σ-Ta2Al
functional: SCAN
E_form: -0.27 eV per atom
observed: formation enthalpy -34.2 kJ/mol, or -0.118 eV/atom (298 K, Knudsen effusion mass spectrometry)

Sc3CrO6 in R-3
functional: revTPSS
E_form: -3.23 eV per atom

BaV2O6·H2O in P212121
functional: r²SCAN+D4
E_form: -2.43 eV per atom

spinel cadmium chromium sulfide in Fd-3m, No. 227
functional: r²SCANh
E_form: -1.08 eV per atom